Simulation summary

| Formula | Space group | Functional | Elastic constant C44 [GPa] | Poisson's ratio (Hill average) | Longitudinal speed of sound in a polycrystal [km/s] | Transverse speed of sound in a polycrystal [km/s] | Elastic Debye temperature [K] |
|---|---|---|---|---|---|---|---|
| silver zinc niobium oxide AgZnNbO4 | #82 | CHGNet 0.3.0 (machine-learned potential) | 3.68 | 0.450 | 3.171 | 0.955 | 125.3 |
| intermetallic PdIn2 | #225 | r2SCAN meta-GGA | 28.88 | 0.361 | 3.842 | 1.793 | 215.2 |
| Cd4MgSTe4 | R3m | PET-OMAD-S (machine-learned potential) | 10.83 | 0.359 | 3.326 | 1.561 | 164.7 |
| beryllium mercury tin arsenide BeHgSn2As4 | #82 | PET-MAD-S 1.6 (machine-learned potential) | 42.30 | 0.276 | 4.074 | 2.264 | 256.1 |